DFT results

According to r2SCAN with spin–orbit coupling, Ti₂CoNiIr₂Al₂ in P4̄m2 has a m_orb(Co) for M ∥ c of 0.030 Bohr magnetons and an orbital moment of Co for a-axis magnetisation of 0.031 Bohr magnetons.
According to r2SCAN with spin–orbit coupling, Cs₂EuCl₄ in I4/mmm has a m_orb(Eu) for M ∥ c of -0.003 Bohr magnetons.